First-principles data

Compound, Symmetry, Case, experimental value, Functional, Result
Be2RuPt, P4/mmm, +2.4% shear strain between [100] and [001], -, PET-OMAD-S (machine-learned potential), lowest optical phonon at the zone centre (negative if imaginary) 110.2 cm⁻¹
Pb2SeTe, "R-3m, no. 166", -, -, PBEsol, lowest optical phonon at the zone centre (negative if imaginary) 46.33 cm⁻¹
3C-silicon carbide, -, +1.5% equibiaxial strain in (001), "unstrained SiC (3C, F-43m): electronic permittivity 6.52, refractive index 2.639 (at 633 nm, 300 K, electro-optic coefficient measurement); unstrained SiC (phase not stated): size of the birefringence 0.043 (visible)", PBEsol, lowest optical phonon at the zone centre (negative if imaginary) 766.4 cm⁻¹; mean electronic relative permittivity 7.132; long-wavelength refractive index (mean over directions) 2.671; birefringence (extraordinary less ordinary index) -0.021
La2PN, P4/mmm, -, -, PBE, lowest optical phonon at the zone centre (negative if imaginary) -223.8 cm⁻¹
Co2Li9Ba, "P6/mmm, no. 191", -, -, MACE-MPA-0 (machine-learned potential), lowest optical phonon at the zone centre (negative if imaginary) 44.61 cm⁻¹
HgY, "Pm-3m, no. 221", -2% equibiaxial strain in (001), -, r2SCAN, lowest optical phonon at the zone centre (negative if imaginary) 101.5 cm⁻¹
Co3Ru2Nb, "P3m1, no. 156", -, -, MACE-MPA-0 (machine-learned potential), lowest optical phonon at the zone centre (negative if imaginary) 60.79 cm⁻¹
MgLi2Sb, "P63/mmc, no. 194", -, -, PBEsol, lowest optical phonon at the zone centre (negative if imaginary) -127.3 cm⁻¹